DFT results

## wurtzite GaN (space group P63mc), Li on Ga's site next to S on N's site, charge 0, spin 1/2, about Cs symmetry, nucleus: S with 3 Ga at 2.23 to 2.25 Å and 1 Li at 2.25 Å, part of the defect, 3.19 Å from the atom with the most spin
r2SCAN on HSE06 geometries results
³³S NQCC: 8.18 MHz
local spin population from Voronoi analysis: 0.032 electrons

## Si(NHSiH3)2(NH2)-NH2 + NH4⁺/HF2⁻ reaction in water (Si–N cleavage, silicon nitride cluster model), microsolvated by 3 additional H2O, c(preassociated etchant) = 1 mol/L, associative path
PBE0-D3(BJ)/SMD//B3LYP-D4 results
remark: this method missed its lab check; ωB97M-V's Si-N barriers are far below those from measured etch rates
ΔG‡ at 25 °C (maximum rise in G from the reactants or any prior on- or off-path minimum): 28.1 kJ mol⁻¹
log10 of the Eyring rate constant per bond (s⁻¹) at 25 °C and 1 M preassociated etchant: 7.9

## bare Co(0001), N atom (bonded to 2 C and Si; one of 3 alike) of intact adsorbed SiH(NMe2)3, coverage 1.19 per nm²
RPBE ΔSCF on r2SCAN+rVV10 geometries results
remark: not checked against measurements; at best metastable, as a reacted form is lower; the hole is probably overscreened in this small cell
work-function-corrected N 1s BE shift (adsorbate-free surface Φ added) relative to N coordinated to 2 C and one Si in tris(dimethylamino)silane (TDMAS) vapor: 0.00 eV

## Ta(CH3)3(NH2)Cl2* + H* → Ta(CH3)2(NH2)Cl2* + CH4* on the N-terminated ε-TaN(10-11) surface
RPBE//rev-vdW-DF2 results
remark: this method puts whole depositions too far uphill; a bond is so stretched that an adsorbate may be little more than its pieces; a pose with a barely broken bond is lower
reaction energy E_rxn, non-interacting separate adsorbates: -1.23 eV

## bare Mo(110) surface, O atom (bonded to H and Si, and to Mo of the surface) of intact adsorbed SiMe3(OH), adsorbed at an areal density of 0.89/nm²
RPBE ΔSCF on r2SCAN+rVV10 geometries results
remark: its lab check passed, but had no case like this
EB(O 1s) (EF = 0, calibrated to one experimental line): 532.71 eV

## fluorinated monoclinic ZrO2(001) surface with 7.5 bridging fluorine atoms per square nanometre, recoil ejection of O from the surface, outward normal impulse on the oxygen atom, bound to the surface via 3 zirconium neighbors and recessed 1.75 Å from the highest atom, recoil energy 12.27 eV, one trajectory in a 1.07 nm² cell at 0 K
r2SCAN molecular dynamics results
kinetic energy of O along the surface normal at t = 43.21 fs: 1.91 eV
kinetic energy of O along the surface normal at t = 55.35 fs: 1.23 eV
kinetic energy of O along the surface normal at t = 67.43 fs: 0.89 eV
kinetic energy of O along the surface normal at t = 84.11 fs: 0.66 eV

## 2H-MoTe2 (space group P6_3/mmc), Ba substituting for Mo
r2SCAN+rVV10 with HSE06 band edges results
remark: not converged with the cell's size
trap level Et − Ev (1-/2-): 0.88 eV
trap depth Ec − Et (1-/2-): 0.31 eV

## HCl-modified AlN(0001) (6.0 HCl adsorbed per nm², top Al initially 75% NH2-capped and 25% NH3-capped), removal of one surface atom as NH3(g), 1.00 nm² slab cell
r2SCAN+rVV10 results
remark: not checked against measurements; an upper bound; the polar slab has an unscreened field
ΔE_rem (minimum over sites found, any ligands supplied by the surface): 0.72 eV

## hydroxylated α-Al2O3(0001), with 15.3 bridging OH per nm², band of the antisymmetric C-H stretch of CH3 bonded to Al (4 modes per cell) at the reacting site after the step O-SiMe3* + AlMe3 → O-AlMe2* + SiMe4 (earlier: SiMe3(NMe2) binds at O-H and loses NMe2 as HNMe2), 1.4 nm² cell
r2SCAN+rVV10 results
remark: such values missed their lab check in r2SCAN+rVV10; the product may have lower forms
intensity-weighted harmonic frequency ΣI_iω_i/ΣI_i: 3055 cm^-1
anharmonic wavenumber estimated from a Morse potential: 2926 cm^-1
ν̃_harm with H replaced by ²H: 2256 cm^-1

## amorphous In-Ga oxide (In:Ga = 2:1), In atom (bonded to 5 O; 3.82 Å from the defect) at an O vacancy holding one H (charge -1; as H on metal; the missing O was bonded to 2 In and 1 Ga; nearest metals In at 1.9 Å, In at 2.0 Å, Ga at 2.8 Å, In at 3.4 Å and In at 3.4 Å)
r²SCAN results
remark: such values missed their lab check, which had only other elements; a learned potential made the glass; it may ionize in a larger cell; metals trap two of the electrons, and in HSE06 such forms are almost never as stable as charge +1; includes a lasting rearrangement of the glass; the sign means little, as η is near 1
QCC C_Q for In-115: -237 MHz
asymmetry parameter of the nuclear quadrupole interaction: 0.98

## bare monoclinic HfO2(001), C atom (in CH3; bonded to 3 H, and to 2 Hf of the surface) of reacted AlMe2(OiPr) (split into C4H10AlO (on Hf and O) and CH3 (on Hf)), coverage 0.95 per nm²
PBEsol ΔSCF on r2SCAN+rVV10 geometries results
remark: not checked against measurements; the surface is metastable, as it has a lower form; other products may be lower
ΔEB(C 1s) relative to gaseous Me2AlOiPr (reference C bound to 3 H and Al): -0.86 eV

## boron adatom on platinum (111)
r2SCAN+rVV10 results
remark: not checked against measurements; the program warned about an electronic state
Eb of the adatom relative to the free atom (negative = bound): -6.884 eV

## hydroxylated α-cristobalite SiO2(101) (single silanols, 4.9 OH/nm²), band of the O-H stretch of weakly hydrogen-bonded OH bonded to Si (3 modes per cell) at the reacting site after the step O-SiMe3* + WF6 → O-WF5* + SiMe3F (earlier: SiMe3(NMe2) binds at O-H and loses NMe2 as HNMe2), 1.6 nm² per periodic cell
rev-vdW-DF2 results
remark: the product may have lower forms
average interatomic distance in the bonds that stretch: 0.976 Å

## osmium adatom on nickel (100)
RPBE results
remark: the same calculation in r2SCAN+rVV10 missed its lab check on metal adatoms
Eb of the adatom relative to the free atom (negative = bound): -5.281 eV

## hydroxylated rutile SnO2(110) with 4.7 terminal OH and 4.7 bridging OH per nm², reaction O-InEt2* + H2O → O-InEt(OH)* + C2H6 (co-reactant's ligand exchange; following O-H* + InEt3 → O-InEt2* + C2H6; the grafted In is bonded to one O and one OH of the surface), in-plane supercell area 1.29 nm²
HSE06-D3(BJ)//r2SCAN+rVV10 results
remark: r2SCAN+rVV10 missed its lab check on barriers; a higher saddle may lie on the way; sensitive to the slab's thickness
surface reaction barrier from the adsorbed reactant, E_act: 1.07 eV
apparent activation energy (TS relative to the separated reactants): 0.31 eV
reverse reaction barrier measured from an intermediate: 1.83 eV

## amorphous phase of In-Ga-Zn-O with 4:1:1 cation stoichiometry, O atom (neighbours Zn at 2.03 Å (which has 5 O), In at 2.05 Å (4 O), In at 2.11 Å (4 O); 2.75 Å from the defect) at an O vacancy holding two H (charge 0; as two H on metals; the missing O was bonded to 4 In; nearest metals In at 2.1 Å, In at 2.2 Å, In at 2.3 Å, In at 2.4 Å and Ga at 3.2 Å)
LAK ΔSCF on r2SCAN geometries results
remark: not checked against measurements; a learned potential made the glass
ΔEB(O 1s) with respect to the pristine-film O average: -0.06 eV

## the third transition state in the aqueous cleavage of the Si-P bond of SiH2(OH)-PH2 (a cluster model of phosphorus-doped silicon) by F⁻ with NH4⁺, 3 further explicit waters, etchant at 1 mol/L, its parts already together, associative path; at this point: H transfer
B3LYP-D4/C-PCM results
Si–P(leaving group) distance: 4.101 Å
magnitude of the unstable-mode frequency: 548 cm^-1

## an As vacancy near the interface of pseudomorphic In0.5Al0.5As on In0.5Ga0.5As(001), 0.7 Å into the In0.5Ga0.5As from interface 1, at a site bonded to 1 Al + 1 Ga + 2 In
HSE06 results
remark: one site in one model; this method missed its lab check
isotropic hyperfine coupling constant A_iso of the 115In nucleus with the most spin density, charge state +2: 414.8 MHz

## isolated slab with 6 metal-atom layers built from bulk P21/c HfO2 in the (111) orientation, unpassivated, 1 Si on Hf sites per 49 Å² surface cell, dopants in the subsurface cation layer
PBEsol on r2SCAN+rVV10 geometries results
remark: the same calculation in r2SCAN+rVV10 missed its lab check
E_seg(Si) relative to a mid-film site (negative means segregation is preferred): -0.435 eV per Si

## wurtzite ZnO with 25% Na and 25% B on the cation sublattice, σ = 0, single SQS configuration, Zn24Na12B12O48
r2SCAN+rVV10 results
mean Z* of O normal to the c axis: -1.84 e
mean Z*33 of O (3 ∥ c): -1.81 e

## hydroxylated wurtzite ZnO(0001) with a bridging OH density of 5.6 × 10¹⁴ cm⁻², surface O atom (bonded to H and Zn, and to C of the adsorbate; donating an H bond to O; 0.6 Å above the adsorbate-free surface's top heavy atom) beside intact adsorbed HCOOH, adsorbed at an areal density of 0.92/nm²
r2SCAN on r2SCAN+rVV10 geometries results
remark: the slab has an unscreened polarization field; at best metastable, as a reacted form is lower; a bond of the surface opens
net Bader charge of the oxygen atom in the ground state: -1.21 e
Bader charge on core-ionised O, counting the hole's positive charge: -0.76 e

## nitrogen-vacancy–fluorine complex near the interface of SiO2-capped polar GaN, 3.9 Å inside GaN from interface 1, SiO2/GaN on the (0001) Ga face
r²SCAN results
remark: one site in one model; a metastable level in HSE06; the same calculation in HSE06 missed its lab check
+2/+1 CTL relative to the GaN VBM: 2.12 eV
+1/0 CTL relative to the GaN VBM: 1.77 eV

## Co(CH3CH(CH3)NC(CH2)NCH(CH3)CH3) adsorbed on Co/Si-terminated CoSi2(110)
rev-vdW-DF2 results
remark: this method missed its lab check
formation energy ΔEf with respect to solid cobalt and gaseous CH4, NH3 and H2: 5.00 eV

## PbZrO3 (space group Pbam), Sc on Zr's site, with the pure elements as reservoirs
HSE06 results
remark: a hybrid suits this metal reservoir poorly; not checked against measurements
defect formation energy with EF halfway between the VBM and CBM: 0.65 eV
preferred defect charge q with the electron chemical potential at mid-gap: -1 e
defect formation energy ΔHD,q (q = -1, EF = EV): 2.62 eV

## single free layer of graphene, one impact of a neutral 50 eV Ar atom, incidence angle 75° from the surface normal, impact parameters 1.77 and 1.39 Å to two top-layer C atoms, slab at 0 K, at peak force on the projectile
RPBE on r2SCAN geometries results
remark: not checked against measurements; one trajectory, not a mean
potential energy change ΔE_pot from the resting slab and far-off projectile: 3.44 eV

## cubic Y2O3 (space group Ia-3), Bi on Y's site, charge -1, spin 1/2, on the Y site with 6 O at a mean 2.28 Å, about C3 symmetry, nucleus: O with 4 Y at 2.25 to 2.31 Å, 3.96 Å from the atom with the most spin, mean of 3 alike
HSE06 results
remark: this charge is never the stable one
oxygen-17 hyperfine interaction tensor eigenvalue closest to zero: -6.64 MHz
¹⁷O A-tensor eigenvalue of intermediate magnitude: -6.76 MHz
principal component of A(¹⁷O) with the largest absolute value: -12.7 MHz
core-polarization contribution to the ¹⁷O isotropic hyperfine coupling constant: 1.40 MHz

## the reaction HCOOH* → COOH* + H* on Ru(0001) precovered with 1.3 chd per nm², 1.59 nm² cell, chd: 1,3-cyclohexadiene
rev-vdW-DF2 results
remark: this method missed its lab check on clean surfaces' barriers; the search may have missed a lower arrangement of the layer; any barrier to entering the layer is left out
ETS relative to the gas-phase reactant: -0.61 eV

## bare Cu(111), surface Cu atom (bonded to 9 Cu, and to W of the adsorbate; 0.1 Å below the adsorbate-free surface's top heavy atom) beside reacted WO2Cl2 (split into ClO2W (on Cu) and Cl (on Cu)), coverage 1.14 per nm²
r2SCAN ΔSCF on r2SCAN+rVV10 geometries results
remark: its lab check passed, but had no case like this; other products may be lower
EB(Cu 2p3/2) (EF = 0, calibrated to one experimental line): 933.09 eV
EB(Cu 2p3/2) − EB(substrate Cu 2p3/2): 0.29 eV
Cu 2p3/2 initial-state shift vs. the substrate line: 0.58 eV
final-state contribution to the Cu 2p3/2 core-level shift relative to the substrate peak: -0.29 eV

## zinc blende AsGa (space group F-43m), native As interstitial, total magnetization (μB): 1 for q = 0, 0 for q = -1, metastable minimum for q = 0
HISS results
remark: such values missed their lab check
ΔE_rel at q = 0, initial geometry q = -1: 0.33 eV
Huang–Rhys factor on the q = 0 potential energy surface, starting from the q = -1 structure: 35
1D effective phonon energy ħΩ, charge 0, 0/-1 CCD: 9 meV
ΔE_rel at q = -1, initial geometry q = 0: 0.40 eV
Huang–Rhys factor on the q = -1 potential energy surface, starting from the q = 0 structure: 29
1D effective phonon energy ħΩ, charge -1, 0/-1 CCD: 13 meV

## (000-1) face of 4H-SiC with one H on each top C atom, after adsorbing 2.0 HF units per nm², 0.98 nm² slab cell
HSE06//r2SCAN+rVV10 results
remark: a rebuilt layer, which a real surface needn't reach; on the hexagonally stacked one of this polytype's two terraces; r2SCAN+rVV10 missed its lab check on level shifts
Ev of the slab's upper half relative to E_vac: -5.51 eV
vacuum-referenced CBM projected on the upper half of the slab: -2.01 eV

## bixbyite In2O3, Si interstitial defect, N_defect = 1e20 cm^-3, charge state +4, free-carrier scattering omitted
HSE06 (partly with r2SCAN force constants) + T-matrix and Boltzmann transport results
remark: the same calculation in r2SCAN missed its lab check on dopants that give free carriers; the defect's scattering is probably a little low
average inverse phonon lifetime due to defects at 0.5 THz: 0.37 ns⁻¹
average inverse phonon lifetime due to defects at 1 THz: 7.9 ns⁻¹
average inverse phonon lifetime due to defects at 1.5 THz: 60 ns⁻¹
average inverse phonon lifetime due to defects at 2 THz: 130 ns⁻¹
average inverse phonon lifetime due to defects at 3 THz: 190 ns⁻¹
average inverse phonon lifetime due to defects at 4 THz: 170 ns⁻¹

## heterobilayer of parallel GaSe-type InS stacked on SnSe2 in the AbC BccB configuration, stacking sequence read from the bottom up, capital letters denote anions, lattice-matched by strain
HSE06-D3(BJ) on r2SCAN+rVV10 geometries results
remark: not checked against measurements
electrostatic potential difference (vacuum above minus vacuum below): -8.0 mV